Calculated properties

Nb2CoIrCu8 (P-4m2), on the lattice of Nb2CoIrNi8 by PBEsol+DMFT -> largest persistent d-electron local moment in the paramagnet 0.258 Bohr magnetons, maximum instantaneous local moment of a d shell 1.762 Bohr magnetons, QP mass enhancement 1.166
orthorhombic RhAsS (Pmn2_1) by PBEsol+DMFT -> largest persistent d-electron local moment in the paramagnet 0.043 Bohr magnetons, maximum instantaneous local moment of a d shell 1.178 Bohr magnetons
FeZnPb2O6 (R3), +1.5% uniaxial strain along [0001] by PBEsol+DMFT -> largest persistent d-electron local moment in the paramagnet 4.636 Bohr magnetons, maximum instantaneous local moment of a d shell 4.676 Bohr magnetons
orthorhombic Ru3CoAgAl4 (Fmm2), (001) plane strained biaxially by +3.6% by PBEsol+DMFT -> largest persistent d-electron local moment in the paramagnet 1.488 Bohr magnetons, maximum instantaneous local moment of a d shell 1.813 Bohr magnetons, QP mass enhancement 1.988
L12 Fe3Pt (Pm-3m), +3% uniaxial strain along [110] by PBEsol+DMFT -> largest persistent d-electron local moment in the paramagnet 2.329 Bohr magnetons, maximum instantaneous local moment of a d shell 2.662 Bohr magnetons
orthorhombic CaPbCu4O6 (Pmm2) by PBEsol+DMFT -> largest persistent d-electron local moment in the paramagnet 0.816 Bohr magnetons, maximum instantaneous local moment of a d shell 0.934 Bohr magnetons
tetragonal PdIn2Br4Cl2 (I4/mmm), -1% [001] uniaxial strain by PBEsol+DMFT -> largest persistent d-electron local moment in the paramagnet 0.024 Bohr magnetons, maximum instantaneous local moment of a d shell 1.022 Bohr magnetons, QP mass enhancement 1.020
Ti2SiAsTe2 (P-4m2) by PBEsol+DMFT -> largest persistent d-electron local moment in the paramagnet 0.073 Bohr magnetons, maximum instantaneous local moment of a d shell 1.612 Bohr magnetons, QP mass enhancement 1.141
Ti2CoPd2Si4 (P-3m1) by PBEsol+DMFT -> largest persistent d-electron local moment in the paramagnet 0.193 Bohr magnetons, maximum instantaneous local moment of a d shell 1.628 Bohr magnetons, QP mass enhancement 1.150
tetragonal Ir5CoAl4 (P4/mmm), (001) plane strained biaxially by -0.5% by PBEsol+DMFT -> largest persistent d-electron local moment in the paramagnet 1.834 Bohr magnetons, maximum instantaneous local moment of a d shell 2.024 Bohr magnetons
tetragonal InRhCo2C (P4/mmm), at the lattice parameters of MgRhCo2C by PBEsol+DMFT -> largest persistent d-electron local moment in the paramagnet 0.269 Bohr magnetons, maximum instantaneous local moment of a d shell 1.442 Bohr magnetons, QP mass enhancement 1.605
Zr2RhCo (R-3m) by PBEsol+DMFT -> largest persistent d-electron local moment in the paramagnet 0.579 Bohr magnetons, maximum instantaneous local moment of a d shell 1.519 Bohr magnetons, QP mass enhancement 1.522
CsCl-type RhIn (Pm-3m) by PBEsol+DMFT -> largest persistent d-electron local moment in the paramagnet 0.084 Bohr magnetons, maximum instantaneous local moment of a d shell 1.143 Bohr magnetons, QP mass enhancement 1.139
AgCo4 (I4/m), +3% biaxial strain in the (001) plane by PBEsol+DMFT -> largest persistent d-electron local moment in the paramagnet 1.049 Bohr magnetons, maximum instantaneous local moment of a d shell 1.685 Bohr magnetons, QP mass enhancement 2.937
FeSeO4 (Cmcm) by PBEsol+DMFT (remark: not the ground state) -> largest persistent d-electron local moment in the paramagnet 4.153 Bohr magnetons, maximum instantaneous local moment of a d shell 4.260 Bohr magnetons
hexagonal MoS2 (P-6m2), (0001)-plane biaxial strain: +3%, cell clamped out of plane by PBEsol+DMFT -> largest persistent d-electron local moment in the paramagnet 0.046 Bohr magnetons, maximum instantaneous local moment of a d shell 1.731 Bohr magnetons
tetragonal Nb3MnFe2 (P4/mmm) by PBEsol+DMFT -> largest persistent d-electron local moment in the paramagnet 0.882 Bohr magnetons, maximum instantaneous local moment of a d shell 1.891 Bohr magnetons, QP mass enhancement 2.166
rhombohedral V3Mn4Si (R-3m), -2% [1-100] uniaxial strain by PBEsol+DMFT -> largest persistent d-electron local moment in the paramagnet 0.312 Bohr magnetons, maximum instantaneous local moment of a d shell 1.890 Bohr magnetons, QP mass enhancement 1.369
C12H12Br2Cl2CuN2 (P-1), +1.5% biaxial strain in the (001) plane by PBEsol+DMFT -> largest persistent d-electron local moment in the paramagnet 0.207 Bohr magnetons, maximum instantaneous local moment of a d shell 0.492 Bohr magnetons
monoclinic FeCu2 (P2_1/m), [100]–[010] shear strain: +1.5% by PBEsol+DMFT (remark: not the ground state) -> largest persistent d-electron local moment in the paramagnet 2.217 Bohr magnetons, maximum instantaneous local moment of a d shell 2.537 Bohr magnetons
tetragonal ZrMnGe (I4/mmm), +1.5% [001] uniaxial strain by PBEsol+DMFT -> largest persistent d-electron local moment in the paramagnet 2.156 Bohr magnetons, maximum instantaneous local moment of a d shell 2.779 Bohr magnetons
trigonal Ni5Co2SiGe3 (P3m1) by PBEsol+DMFT -> largest persistent d-electron local moment in the paramagnet 0.254 Bohr magnetons, maximum instantaneous local moment of a d shell 1.427 Bohr magnetons, QP mass enhancement 1.405
cubic YRhZn4 (F-43m) by PBEsol+DMFT -> largest persistent d-electron local moment in the paramagnet 0.000 Bohr magnetons, maximum instantaneous local moment of a d shell 1.124 Bohr magnetons
A15 Nb3Si (Pm-3n) by PBEsol+DMFT -> largest persistent d-electron local moment in the paramagnet 0.150 Bohr magnetons, maximum instantaneous local moment of a d shell 1.727 Bohr magnetons, QP mass enhancement 1.115